Simulation summary

WC predicts that Y2ScInN4 (Pmmm) has a calculated band gap of 0.65 eV.

M05 gives BaCaLi2P2 (P-3m1) a calculated band gap of 2.19 eV.

HSE06 gives LaScInN3 (P2/m) (on the lattice of YScInN3) a calculated band gap of 0.82 eV.

HSE06 predicts that ordered Ba0.75Sr0.25O (Cmmm) has a calculated band gap of 3.39 eV.

LDA predicts that Ti6InGaN2 (Fm-3m) has a calculated band gap of 0.00 eV.

PBEsol gives Y2ScAlN4 (Pmmm) a calculated band gap of 0.31 eV.

GLLB-SC gives PbCd2Se3 (P3m1) a calculated band gap of 1.83 eV.

HSE06 gives AlB3SbAs3 (Cm) a calculated band gap of 0.95 eV.

HSE06 gives NbWTiC3 (Amm2) a calculated band gap of 0.00 eV.

PBEsol+D3 gives zincblende ZnS a calculated band gap of 2.01 eV. In experiments on ZnS (F-43m), the band gap is 3.6 eV (sphalerite).

r²SCAN predicts that GeIBr (Pmn21) has a calculated band gap of 1.89 eV.

PBEsol gives Ba2LiAgP2 (C2/m) a calculated band gap of 0.52 eV.

HSE12s gives MgCdIn (F-43m) a calculated band gap of 0.00 eV.

HSEsol gives Ta3Ag (Cmmm) a calculated band gap of 0.00 eV.

LDA gives LaCoP (I41md) (+1.6% biaxial strain in the (001) plane, other dimensions held) a calculated band gap of 0.00 eV.

r²SCAN gives VCuN (P4/nmm) (at 12 GPa) a calculated band gap of 0.00 eV.

HISS gives ordered Sn0.5Ge0.3Si0.2 (Cm) a calculated band gap of 0.75 eV.

HSE06 gives LiHSe (Ama2) a calculated band gap of 3.70 eV.

HSE06 gives Tl2ZnGeS4 (I-42m) (on the lattice of Tl2CdGeS4) a calculated band gap of 1.61 eV.

B3LYP gives GaAl2B2N5 (Cm) (+5.4% shear strain between [001] and [010]) a calculated band gap of 4.91 eV.

evGW@r²SCAN predicts that orthorhombic BaSi2 has a calculated band gap of 1.54 eV. In the lab, BaSi2 (Pnma) shows a band gap of 1.3 eV (orthorhombic BaSi2 type, 300 K, indirect).

rVV10 gives anti-CdI2-type Ti2O (P-3m1) a calculated band gap of 0.00 eV.

WC gives Ag2ZnPbTe4 (I-42m) (at 2 GPa) a calculated band gap of 0.00 eV.

GLLB-SC gives AlBP2 (R3m) a calculated band gap of 1.21 eV.